Calculated properties

compound	space group	case	experimental value	functional	remark	result
monoclinic Co1 Cu5 Ti6	C2/m	(001) face, d_slab = 18.9 Å	-	r2SCAN	-	N(E) within ~0.2 eV of E_F 0.807 states/eV per atom; spin polarization near the Fermi level 22.10 %; maximum local spin moment 1.557 μB
hexagonal Ag3 Pd1	P63/mmc	-	-	r2SCAN	-	unit-cell parameter a 5.720 Å; lattice constant c 4.692 Å
tetragonal Au1 Ru1 Ti2	P4/mmm	(110) face, d_slab = 4.3 Å	-	HSE06	-	calculated E_g 0.0 eV
tetragonal Br2 Cl4 K2 S1	I4/m	(101) face, d_slab = 11.3 Å	-	HSEsol	-	calculated E_g 2.8 eV
RbSrCl2Br	P4/mbm	(101) surface, 9.4 Å film	-	rev-vdW-DF2	-	calculated direct gap E_g,dir 4.011 eV
NdScGe	I4/mmm	(001) surface, 7.9 Å film	-	PBEsol	-	⟨d_NN⟩ 2.953 Å; extent of the slab's atomic coordinates along the surface normal 5.473 Å; separation of the closest pair of atoms 2.878 Å
double perovskite Sr2FeReO6	I4/m	(100) face, d_slab = 5.5 Å	-	r2SCAN	-	magnetization M 0.5 μ_B/atom
trigonal In3 Ni2	P-3m1	-	-	rev-vdW-DF2	-	N(E) within ~0.4 eV of E_F 0.349 states/eV per atom
orthorhombic antiperovskite Ba3GeO	-	(100) face, d_slab = 11.3 Å	-	PBEsol	-	ionization energy 1.8 eV
tetragonal Br2 O1 Rb4	I4/mmm	(100) face, d_slab = 8.1 Å	-	WC	-	conduction band minimum below the vacuum level 1.7 eV
tetragonal Ge1 O8 Zr3	I-42m	palladium at the germanium position (Pd_Ge), 1 out of 4	-	HSE06	-	energy of substitution 6.6 eV
Zr5Ag	P4/mmm	(101) surface, 12.2 Å film	-	HSE06	doubtful: it includes the strain energy of another functional's geometry	γ_surf 1.8 J/m²
monoclinic ordered Zr0.5Ti0.5O2	Cm	-	ZrTiO4 (Pbcn): formation enthalpy -2024.1 kJ/mol (298 K)	optB88-vdW	doubtful: it includes the strain energy of another functional's geometry	enthalpy of formation -3.5 eV per atom
hexagonal Ge2 Ir1 Mg4 Rh1	P-6m2	aluminum at the germanium position (Al_Ge) (next to 3 Ir), 1 out of 8	-	PBEsol	-	N(E) within ~0.4 eV of E_F 0.348 states/eV per atom
monoclinic ordered PtSe1.5Te0.5	P2/m	neutral tellurium-site vacancy (V_Te), 24-atom cell, μ_i = μ_i(pure element)	-	SCAN+rVV10	doubtful: it includes the strain energy of another functional's geometry	formation energy E_f 2.2 eV
Li3Tl2Br5	C2/m	-	-	HISS	-	calculated E_g 4.3 eV